DFT results

formula; system; theory; remark; IP (average of both sides) [eV]; EA (average of both surfaces) [eV]; calculated electronic band gap (counting any surface states) [eV]
substrate-free Hf0.5Zr0.5O2 film 8 cation layers thick, cut parallel to the (100) plane of the tetragonal P42/nmc crystal; 3.6 × 3.6 × 5.2 Å cell setting, Hf/Zr ordered in alternate layers, 1 O removed per 37 Å² of each surface and 2 Cl added per atom removed; one-shot HSE06 on r2SCAN+rVV10 orbitals and geometries; "not checked against measurements; the k-mesh can miss a band edge"; 8.90; 3.85; 5.05
a free-standing (010) film of 6 cation layers cut from non-polar orthorhombic (Pbcn) ZrO2; indexed on a 5.0 × 5.6 × 5.2 Å cell, bare; one-shot HSE06 on r2SCAN+rVV10 orbitals and geometries; "not checked against measurements; the Pbcn crystal isn't quite a minimum; it may have no barrier to the lower form; only metastable; the k-mesh can miss a band edge"; 5.32; 1.21; 4.10